[BEEF-vdW] PdCo4Ti5 (space group P4/mmm, tetragonal), Zn on the Co site (13-fold site), on 1 of 16 sublattice sites (remark: doubtful: it includes the strain energy of another functional's geometry): energy of substitution = 0.70 eV
[HSE06] InGa5P6 (space group P-4m2): calculated maximum bandgap in the neighbourhood of the Fermi energy = 2.206 eV, calculated gap between the highest occupied and lowest unoccupied levels = 2.206 eV
[HISS+SOC] AlAgO2 (space group Pna2_1, orthorhombic), (100) facet, film thickness 13.4 Å (remark: doubtful: it includes the strain energy of another functional's geometry): surface energy = 1.23 J m⁻²
[PBEsol] ZrHf2Ba3O9 (space group P-3m1, trigonal), Nb on the Hf site, on 1 of 6 sublattice sites (remark: doubtful: the moment doesn't fit the electron count, so bands are partly filled on this k-mesh): calculated maximum bandgap in the neighbourhood of the Fermi energy = 3.055 eV, calculated gap between the highest occupied and lowest unoccupied levels = 0.000 eV
[HSE06] langasite Ba3Fe3Si2NbO14, Ga on the Si site, on 1 of 4 sublattice sites (remark: not the ground state): calculated maximum bandgap in the neighbourhood of the Fermi energy = 2.797 eV, calculated gap between the highest occupied and lowest unoccupied levels = 0.206 eV, M_tot per cell = 29 μB, max. atomic spin moment m_s = 3.991 μB
[HSE06] ordered Nb0.5Ta0.5W (space group Immm, orthorhombic): calculated energy band gap = 0.00 eV
[PBEsol] FeRuLaP2 (space group I-4m2, tetragonal): bulk modulus B_0 = 129 GPa
[HSE06] Ir9ZrHf2 (space group P4/mmm, tetragonal), Ta on the Hf site, on 1 of 4 sublattice sites: DOS near E_F (about ±0.4 eV) = 0.445 states/eV per atom